We ran RPBE//rev-vdW-DF2 on CHCHCCHCHC(a) → CCHCHCCHC(a) + H(a) on the Co(0001) facet and found that its activation barrier from the adsorbed reactant is 0.60 eV.